First-principles data

Na4CdO3 in Imm2, temperature: 300, carriers: electrons, doping: 19 | AMSET in r²SCAN with spin-orbit coupling | S (AMSET, ne = 10¹⁹ cm⁻³, T = 300 K) -156 μV K⁻¹
defect chalcopyrite ZnGa2Te4 in I-4, temperature: 300, bands: hse06, carriers: electrons, doping: 19 | AMSET (r²SCAN's bands fitted to HSE06's, with spin-orbit coupling) | S (AMSET, ne = 10¹⁹ cm⁻³, T = 300 K) -239 μV K⁻¹
PtI2 in C2/m, temperature: 300, carriers: electrons, doping: 19 | AMSET in r²SCAN with spin-orbit coupling | S (AMSET, ne = 10¹⁹ cm⁻³, T = 300 K) -325 μV K⁻¹
2H-plumbous iodide in P-3m1, temperature: 300, bands: hse06, carriers: electrons, doping: 19 | AMSET (r²SCAN's bands fitted to HSE06's, with spin-orbit coupling) | S (AMSET, ne = 10¹⁹ cm⁻³, T = 300 K) -195 μV K⁻¹ | AMSET power factor at 300 K and optimal electron doping 4.5 μW/(cm K²) | peak dimensionless figure of merit for electron carriers at 300 K with an assumed phonon thermal conductivity κph 0.12
CdBaAsI in P-3m1, temperature: 300, bands: hse06, carriers: electrons, doping: 19 | AMSET (r²SCAN's bands fitted to HSE06's, with spin-orbit coupling) | S (AMSET, ne = 10¹⁹ cm⁻³, T = 300 K) -173 μV K⁻¹
NaLuSe2 in R-3m | AMSET (r²SCAN's bands fitted to HSE06's, with spin-orbit coupling) | S (AMSET, ne = 10¹⁹ cm⁻³, T = 300 K) -313 μV K⁻¹ | electrical conductivity at an electron concentration of 10¹⁹ cm⁻³ and 300 K (AMSET) 90 S/cm | AMSET electron mobility along the second-best axis at 300 K 32 cm2/V·s | inverse electron lifetime due to polar phonons in the impurity-free crystal at 300 K 135.4 per ps | relative contribution of polar optical phonons to electron scattering in the pure crystal at 300 K 99 %
ordered Cd0.8Zn0.2Te in I-4, temperature: 300, bands: hse06, carriers: electrons, doping: 19 | AMSET (r²SCAN's bands fitted to HSE06's, with spin-orbit coupling) | S (AMSET, ne = 10¹⁹ cm⁻³, T = 300 K) -79 μV K⁻¹ | AMSET power factor at 300 K and optimal electron doping 6.8 μW/(cm K²) | peak dimensionless figure of merit for electron carriers at 300 K with an assumed phonon thermal conductivity κph 0.17
ordered Mg0.5Zn0.5Te in I-42d, temperature: 300, carriers: electrons, doping: 19 | AMSET in r²SCAN with spin-orbit coupling | S (AMSET, ne = 10¹⁹ cm⁻³, T = 300 K) -111 μV K⁻¹
InRbO2 in R-3m, temperature: 300, carriers: electrons, doping: 19 | AMSET in r²SCAN | S (AMSET, ne = 10¹⁹ cm⁻³, T = 300 K) -136 μV K⁻¹
thenardite-type cadmium orthosilicate, temperature: 300, carriers: electrons, doping: 19 | AMSET in r²SCAN with spin-orbit coupling | S (AMSET, ne = 10¹⁹ cm⁻³, T = 300 K) -143 μV K⁻¹
WPdCu2Te4 in P-42m, temperature: 300, bands: hse06, carriers: electrons, doping: 19 | AMSET (r²SCAN's bands fitted to HSE06's, with spin-orbit coupling) | S (AMSET, ne = 10¹⁹ cm⁻³, T = 300 K) -434 μV K⁻¹ | AMSET power factor at 300 K and optimal electron doping 22.5 μW/(cm K²) | peak dimensionless figure of merit for electron carriers at 300 K with an assumed phonon thermal conductivity κph 0.50
Bi3Se2S2Cl in C2/m | AMSET (r²SCAN's bands fitted to HSE06's, with spin-orbit coupling) | S (AMSET, ne = 10¹⁹ cm⁻³, T = 300 K) -164 μV K⁻¹ | inverse electron lifetime due to polar phonons in the impurity-free crystal at 300 K 94.4 per ps | relative contribution of polar optical phonons to electron scattering in the pure crystal at 300 K 96 %